Simulation summary

Within HSE06+D3(BJ), ZnN6 (zinc nitride) in #14 (+1.5% uniaxial deformation along [010], cell otherwise fixed) is found to have a theoretical lowest direct bandgap of 5.383 eV.

the Mn-W-V compound MnWV4 in #119 was studied in SCAN, where its net spin moment equals 0.29 μB per atom.

Within optB86b-vdW, Al3AsSb2 in #119 is found to have an electron effective mass m* of 0.12 m₀.

Within HSE06, MoNb4N5 (molybdenum niobium nitride) in #187 is found to have a theoretical bandgap energy of 0.00 eV.

Within WC, the Ag-Au-Sn compound Ag2Au3Sn in #1 (remark: doubtful: it includes the strain energy of another functional's geometry) is found to have a ΔE_mix vs. R32 Au5Sn and R32 Ag5Sn of -36.81 meV per atom.

Within r²SCAN, In4Ga3AlSb8 in P-4m2 (remark: doubtful: the gap is so narrow that the bands may be inverted) is found to have an electron effective mass m* of 0.02 m₀.

SrAuCuGe2 (strontium gold copper germanide) in #119 was studied in r²SCAN, where its volume per atom equals 20.0 Å3/atom.

Within HISS, Fr2MnI2Cl4 in I4/mmm is found to have a theoretical bandgap energy of 1.42 eV.

GaAl2Sb3 (gallium aluminum antimonide) in #156 (at 8 GPa) was studied in GW (G0W0 from PBE), where its theoretical lowest direct bandgap equals 1.540 eV.

Within GGA-PBEsol, ordered AlP0.75As0.25 in #121 is found to have an aggregate shear-wave velocity VS of 4.026 km/s and a Debye temperature ΘD from the average sound velocity of 483.4 K.

Cu2CdSiSTe2Se in #8 (shear strain of +1.2% between the [100] and [010] directions) was studied in GW (G0W0 from HSE06), where its theoretical bandgap energy equals 1.29 eV.

Ga4As3P in Amm2 was studied in r²SCAN, where its Γ-point frequency of the computational cell's topmost phonon branch equals 360.9 cm^-1 and its ΔE_mix vs. P42/mnm GaAs and P42/mnm GaP equals 5.688 meV per atom.